Simulation summary

an Al adatom on Ru(10-10) was studied in PBEsol, where its shortest interatomic distance to Ru at the equilibrium adsorption site (lowest in energy) equals 2.54 angstrom, its vertical adatom height in the most favourable adsorption site, referenced to the clean surface's outermost atom equals 1.44 angstrom, its q_Bader at the most stable adsorption site equals 1.13 e and its adatom local spin magnetic moment, magnitude, by Hirshfeld analysis at the energetically most favourable site equals 0.00 Bohr magnetons.
Within PBEsol ΔSCF on r2SCAN+rVV10 geometries, a surface Ta atom (bonded to 10 Ta, and to 2 C and 2 O of the adsorbate; level with the adsorbate-free surface's top heavy atom) beside reacted W(CO)6 (split into C5O5W (on Ta) and CO (on Ta)) on bare Ta(110) (coverage 0.81 per nm²) (remark: its lab check passed, but had no case like this; other products may be lower) is found to have an EB(Ta 4f7/2) (EF = 0, calibrated to one experimental line) of 22.31 eV and a Ta 4f7/2 binding energy shift relative to the substrate peak of 0.75 eV.
Within rev-vdW-DF2, Pb/β-Mo2N(001) (single adatom, clean surface) (remark: the same calculation in r2SCAN+rVV10 missed its lab check on barriers) is found to have a hopping barrier along the easiest diffusion direction of 0.806 eV.
Within HISS + transition-state theory with r2SCAN prefactors, a-InGaZnO (In:Ga:Zn = 2:1:1) with one O atom replaced by F (mean over sites) (remark: a learned potential made the glass; not checked against measurements; a lower hop is often missed; one hop doesn't show how mobile it is) is found to have a log10 of the lowest-barrier hop rate per second, charge +1, F moving to another site, at 100 °C of -14.0, a log10 of the lowest-barrier hop rate per second, charge +1, F moving to another site, at 250 °C of -6.1 and a log10 of the lowest-barrier hop rate per second, charge +1, F moving to another site, at 400 °C of -1.7.
the second transition state in the aqueous cleavage of the Hf-O bond of HfF3-OHf(OH)3 (a cluster model of HfO2) by H2O2 (keeping its O-O bond) (3 further explicit waters, etchant at 1 mol/L, a path on which the metal first binds the new group; at this point: H transfer) was studied in ωB97M-V/SMD//B3LYP-D4, where its Hf-O WBO (bond to leaving group) equals 0.46, its intrinsic atomic orbital (IAO) charge on the Hf center equals 1.85 e and its leaving-oxygen IAO charge equals -0.82 e.
a 2-atom Sb cluster on bare MgO(100) (lowest form found, unreacted with the surface) was studied in r2SCAN+rVV10 (remark: this method missed its lab check; the flat form isn't level), where its per-atom dissociation energy of the supported cluster into isolated adatoms equals 1.10 eV, its energy required to detach a single atom from the cluster onto the bare surface as an isolated adatom equals 2.19 eV and its binding energy per atom relative to free atoms (positive = bound) equals 1.77 eV.
Within rev-vdW-DF2, solid C12H36ClN2SbSi4 (SMILES C[Si](C)(C)[N]([Sb]([Cl])[N]([Si](C)(C)C)[Si](C)(C)C)[Si](C)(C)C) (molecular crystal, space group P21/c, 4 formula units per primitive cell) is found to have an average Sb–Cl bond length of 2.469 angstrom, an average Sb–N bond length of 2.077 angstrom, an average Si–N bond length of 1.770 angstrom, an average Si–C bond length of 1.884 angstrom, a closest intermolecular Sb···Cl contact of 3.71 angstrom and a closest intermolecular Sb···C contact of 3.74 angstrom.
Within harmonic transition-state theory on r2SCAN+rVV10//rev-vdW-DF2, the reaction Hf(CH3)2Cp2* → Hf(cyclo[CCHCHCHCH])(CH3)2(Cp)* + H* on Hf/N-terminated HfN(100) (remark: the same calculation in rev-vdW-DF2 missed its lab check on barriers; an adsorbed state has a lower form, perhaps behind a barrier; the saddle has no imaginary mode on a rigid slab) is found to have a lg(k_fwd/s⁻¹) at 200 °C of 8.0, a lg(k_fwd/s⁻¹) at 300 °C of 8.6 and a lg(k_fwd/s⁻¹) at 400 °C of 9.0.
Within PBEsol (partly with r2SCAN force constants) + T-matrix and Boltzmann transport, bismuth on the gallium site (Bi(Ga)) in GaN (charge +2, no free-carrier scattering, 1e20 defects/cm³, averaged over directions) (remark: the same calculation in r2SCAN missed its lab check on dopants that give free carriers; the defect's scattering is probably a little low; from a small supercell, whose images affect the defect strongly) is found to have a lattice thermal conductivity (LTC) at T = 200 K of 118 W m⁻¹ K⁻¹, a lattice thermal conductivity (LTC) at T = 400 K of 71.0 W m⁻¹ K⁻¹ and a lattice thermal conductivity (LTC) at T = 600 K of 52.9 W m⁻¹ K⁻¹.
A C atom (bonded to 2 H, O and C; one of 4 alike) of intact adsorbed Si(OEt)4 on clean NiSi(010) surface (indexed in Pnma with b as the shortest axis) (coverage 0.44 per nm²) was studied in PBEsol ΔSCF on r2SCAN+rVV10 geometries (remark: not checked against measurements; the thin slab distorts; the surface is metastable, as it has a lower form), where its core-level C 1s binding-energy shift (relative to C bonded to 2 H, O and C in gaseous Si(OEt)4, after adding the adsorbate-free surface's work function) equals -0.04 eV.
the reaction Rh(acac)(cod)* → Rh(CH3C(O)CHC(CH2)O)(cod)* + H* on Rh(111) precovered with 4.5 C2H5 per nm² (1.57 nm² cell, acac: acetylacetonate, cod: 1,5-cyclooctadiene) was studied in optB88-vdW//rev-vdW-DF2 (remark: the same calculation in rev-vdW-DF2 missed its lab check on clean surfaces' barriers; it binds differently on the clean surface), where its TS energy shift, covered minus clean surface, gas-referenced equals 2.24 eV.
GaCl2(H2O)-NH2 in an aqueous medium (before any attack on the bond shown by the dash) was studied in B3LYP-D4/C-PCM, where its gallium–nitrogen separation along the bond to the leaving group equals 1.997 angstrom.
the reaction AlCpI2* → AlI2* + (Cp)* on Al/Ir-terminated IrAl(110) was studied in RPBE//rev-vdW-DF2 (remark: an adsorbate's ring lies on the surface, and has nearly left its metal; further bonds break past the saddle), where its Ea from the adsorbed reactant equals 0.71 eV.
Within PBEsol, an interstitial arsenic atom (As(i)) in α-quartz GeO2 (in the lowest form on its migration path) (remark: a rival form or path lies close; not checked against measurements) is found to have a min eig(Pij), elastic dipole tensor, q = -1, EF − E_VBM = 0 (positive for expansion) of 4.8 eV, a P2 (principal elastic dipole components ordered P1 ≤ P2 ≤ P3, positive = expansive), q = -1, EF = E_VBM of 6.8 eV and an elastic dipole tensor, max. principal value (q = -1, EF at VBM, > 0 for expansion) of 12.6 eV.
Within HSE06 on r2SCAN+rVV10 geometries, Gd-doped m-HfO2 (P21/c), 6.25 cat% Gd, with 1.56% compensating O vacancies (clamped to the polar phase's (001) plane at -2% biaxial strain, in its own lowest orientation, one quasi-random Hf30Gd2O63 cell) (remark: not checked against measurements) is found to have a film energy relative to the polar orthorhombic phase (Pca2_1) film of -35.4 meV per formula unit.
Within RPBE//rev-vdW-DF2, the dissociation of adsorbed CH3CCH into adsorbed CH2CCH and H on the Co/Si-terminated CoSi2(110) surface is found to have an Ea from the adsorbed reactant of 1.30 eV and an energy of the activated complex relative to the reactant in the gas phase of -0.40 eV.
A C atom (bonded to H and 2 N; C-N 1.33 to 1.34 Å) of intact adsorbed 1,2,4-triazole on OH-terminated m-ZrO2(-111) (4.5 bridging OH nm⁻²) (coverage 0.75 per nm²) was studied in r2SCAN ΔSCF on r2SCAN+rVV10 geometries (remark: its lab check passed, but had no case like this), where its EB(C 1s) (adsorbate-free surface E_vac = 0, calibrated to one experimental line) equals 291.78 eV.
the reaction H2O* + Cl* → HCl* + OH* on Ir(111) precovered with 7.8 Cl per nm² (1.03 nm² cell) was studied in harmonic transition-state theory on RPBE//rev-vdW-DF2 (remark: the layer rearranges into a higher form than its reference, and a lower one may exist; the barrier may be too high, as the path starts above the reactants' lowest state; the search may have missed a lower arrangement of the layer), where its log10 of the forward rate coefficient in s⁻¹ per surface site at 200 °C, for unit coverages of the reactants equals 5.3, its log10 of the forward rate coefficient in s⁻¹ per surface site at 300 °C, for unit coverages of the reactants equals 6.8, its log10 of the forward rate coefficient in s⁻¹ per surface site at 400 °C, for unit coverages of the reactants equals 7.8 and its log10 of the site-normalized backward rate constant in s⁻¹ at unit coverages, 300 °C equals 9.6.
missing oxygen atom in amorphous In-Mg oxide with an In-to-Mg atomic ratio of 5:1 (mean over sites) was studied in r2SCAN (remark: a learned potential made the glass; probably too shallow; leaves out levels buried in the valence band, so may be too shallow; some of its traps are shallow in r2SCAN, and may ionise in a larger cell), where its EKS − E_CBM for the filled defect level, q = 0 equals -0.27 eV.
An N atom (bonded to 2 C and Zr; accepting an H bond from O) of intact adsorbed ZrCp(NMe2)3 on amorphous Al2O3 with 7.2 OH per nm² (coverage 0.45 per nm²) was studied in r2SCAN+rVV10 (remark: one small patch, and a learned potential made the glass; the surface is metastable, as it has a lower form; at best metastable, as a reacted form is lower; a bond of the surface opens), where its N-C bond length (min) equals 1.45 angstrom, its N-C bond length (max) equals 1.46 angstrom, its N–Zr bond length equals 2.08 angstrom, its H···acceptor distance of the hydrogen bond accepted from O equals 1.90 angstrom and its vertical distance above the highest heavy atom of the adsorbate-free surface equals 1.4 angstrom.
K on Ru's site in amorphous Ru80P20 (mean over sites) was studied in r2SCAN (remark: a learned potential made the glass), where its Bader effective charge of K, positive for electron loss equals 0.55 e, its V_Bader(K) equals 12.6 Å³, its m_K equals 0 Bohr magnetons and its minimum interatomic distance to K equals 2.71 angstrom.
Within RPBE on r2SCAN geometries, Nb impurity in RhAl (Pm-3m) (rich limits set by the pure elements or spontaneous vacancies, ignoring other compounds) (remark: the same calculation in r2SCAN missed its lab check) is found to have a Rh-rich equilibrium activation enthalpy of diffusion via V_Al, with its most stable site as the zero of energy of 2.61 eV and a Q (V_Al mechanism, equilibrium, Al-rich, from the most stable site) of 4.96 eV.
Within r2SCAN, the V_W–S complex in WC (P-6m2) (S next to 2 C, including the vacancy's formation, S taken from S2 gas, removed W referred to the pure element) (remark: not checked against measurements) is found to have an energy of solution ΔE_sol (ZPE not included) of 6.29 eV and an E_sol (with ZPE) of 6.32 eV.
Within PBE0-D3(BJ)/SMD//B3LYP-D4, the aqueous reaction of the OH⁻ ion with TiF3–OSi(OH)3 (a molecular model of titanium silicate) to cleave the Ti–O linkage (3 further explicit waters, etchant at 1 mol/L, hydrolysis) (remark: this method missed its lab check; the metal has fewer neighbors than in many solids, so may react far more easily than its film; the metal may hold too few waters; ωB97M-V's barriers on metals are below measured ones; forms with a further bridge, which can be much lower, were left out) is found to have a ΔG‡ at 25 °C (maximum rise in G from the reactants or any prior minimum) of 24.2 kJ/mol and a log10 of the per-bond transition state theory rate in s⁻¹ at 25 °C in 1 M etchant of 8.5.
Ba/Nb-codoped ZrO2 in the antipolar Pbca phase, 3.12 cation% Ba and 6.25 cation% Nb (stress-free, one quasi-random Zr29Nb2BaO64 cell) was studied in LDA (remark: not checked against measurements), where its energy difference from the polar Pca2_1 phase, E − E(Pca2_1) equals -15.3 meV per formula unit.
Barium on the aluminum site (Ba(Al)) in MgAl2O4 spinel (with the pure elements as reservoirs) was studied in r2SCAN with HSE06 band edges (remark: not converged with the cell's size; not checked against measurements), where its formation energy for EF in the middle of the band gap equals 7.19 eV and its most stable charge state with the Fermi level at midgap equals -1 e.
Os impurity in RuSi (Pm-3m) (rich limits set by the pure elements or spontaneous vacancies, ignoring other compounds) was studied in r2SCAN (remark: this method missed its lab check; may not be converged with the cell's size; this route is in doubt), where its Ru-rich equilibrium activation enthalpy of diffusion via V_Si, with its most stable site as the zero of energy equals 5.68 eV and its Q (V_Si mechanism, equilibrium, Si-rich, from the most stable site) equals 6.49 eV.
An O atom (bonded to 3 La at 2.31 to 2.36 Å; 3.9 Å from the defect's centre; 6.3 Å into the amorphous La2O3 from the interface) at an O vacancy (charge +2; 3.5 Å into the amorphous La2O3 from the interface) in a stack of a-La2O3/a-HfO2 stack was studied in PBEsol ΔSCF on HSE06 geometries (remark: atoms' shifts narrowly missed their lab check; one small model of the interface; includes a wider rearrangement of the stack), where its O 1s XPS peak shift toward higher binding energy from the average position inside the amorphous La2O3 before the defect is introduced equals 0.02 eV, its initial-state component of the O 1s binding-energy shift, referenced to the average peak position inside the pristine a-La2O3 equals 0.07 eV and its final-state contribution to the O 1s core-level shift relative to the mean line inside defect-free amorphous La2O3 equals -0.05 eV.
a shorted capacitor of tetragonal (P4mm) PbZr0.5Ti0.5O3 (001) between TiC(001) electrodes (16 cation planes thick, ending in (Zr,Ti)O2 below and PbO above, ordered alloy, rock-salt TiC strained to fit the film, abrupt single-domain model) was studied in r2SCAN+rVV10 (remark: not checked against measurements), where its lowest eigenvalue of the in-plane strain tensor of the electrode matched to the film (tension positive) equals -7.7 % and its higher principal misfit strain in the electrode fitted to the film (+ tensile, − compressive) equals -7.7 %.
Within optB86b-vdW on r2SCAN geometries, cadmium on the molybdenum site (Cd(Mo)) in Mo3Si (Pm-3n) (rich limits set by the pure elements or spontaneous vacancies, ignoring other compounds) (remark: not checked against measurements) is found to have a solution energy of Cd under Mo-rich conditions, relative to bulk Cd of 3.30 eV and a solution energy of Cd under Si-rich conditions, relative to bulk Cd of 2.89 eV.
R3m InGaZnO4 with Hf substituted for 4% of the In atoms (4.9×10²⁰ cm⁻³) (crystal with Ga and Zn in separate layers, periodic array of neutral dopants, at the undoped r2SCAN lattice, site symmetry 3m, no spin-orbit coupling) was studied in TASK on r2SCAN geometries (remark: the same calculation in HSE06 missed its lab check; another form is close in energy, and other methods may prefer it), where its optical bandgap increase with EF raised rigidly in the undoped host bands to give the same electron count equals 0.721 eV, its rigid-band conductivity effective mass of the pure host at the same free-electron density equals 0.369 mₑ and its unscreened plasma energy Ep for an equal density of conduction electrons in the frozen band structure of the undoped crystal equals 1.35 eV.
The reaction Si-O + HF → Si-F + H-O of one molecule with one Si-O bond in Y2Si2O7 in non-crystalline form (at one 1.58 Å bond picked for a low transition state, with the attacked Si bonded to 4 O, and the leaving O to 1 Si and 2 Y at angles of 99° and 158° to the bond) was studied in r2SCAN+rVV10 (remark: this method missed its lab check on reaction energies; a learned potential made the glass; other bonds change too; the search is unsure in glasses with a metal; the molecule splits at another bond first; the attacked bond doesn't fully break), where its ΔrE relative to the infinitely separated molecule and glass, negative if exoergic equals -0.53 eV.